Calculated properties

Task: estimate the DFT-PBEsol result for Cs$_{2}$KZrOH$_{5}$ in I4mm (+1% uniaxial strain along [100]).
Answer: computed bandgap 1.59 eV

Q: What does HSE06+D3(BJ) give for TiSnPt$_{3}$Se$_{10}$ in P3m1 (at 1.5 GPa)?
A: The computed bandgap is 0.00 eV.

Q: What does HISS give for VNi$_{5}$ in P$\bar{1}$?
A: The computed bandgap is 0.00 eV.

Task: estimate the DFT-HSE06 result for RbCl2 in C2/m.
Answer: computed bandgap 4.16 eV